Task: estimate the PBE result for YFe₂B in P6₂22, #180.
Answer: magnetic moment 0.82 μB/atom

Q: What does PBE give for Ta3VC4 in C2/m (on the lattice of Ta3NbC4)?
A: The magnetic moment is 0.03 μB/atom.

Task: estimate the LDA result for MnCoPtNi in Pmmm, #47 (+4.5% biaxial strain parallel to (001), zero out-of-plane strain).
Answer: magnetic moment 1.10 μB/atom

Task: estimate the PBE result for Li₄MoFe₃P₄ in Amm2, #38 (biaxially strained by -3% in the (100) plane).
Answer: magnetic moment 0.24 μB/atom